Simulation summary

| crystal | system | functional | remark | log10 of the Eyring rate per bond in s⁻¹ (80 °C, 1 mol/L of etchant) |
|---|---|---|---|---|
| aqueous-phase scission of the silicon–oxygen bond in Si(OH)F2-OSiH3 (a molecular model for SiO2) by the OH⁻ ion | no further explicit waters, etchant at 1 mol/L, associative path | ωB97M-V/C-PCM//B3LYP-D4 | this method missed its lab check; the change with temperature is unreliable; with so few waters the barrier may be far off | 2.7 |
| aqueous cleavage of the Si-O bond of Si(SiH3)3-OH (a cluster model of silicon) by OH⁻ | 3 further explicit waters, etchant at 1 mol/L, associative path | ωB97M-V/C-PCM//B3LYP-D4 | this method missed its lab check; the change with temperature is unreliable | 4.5 |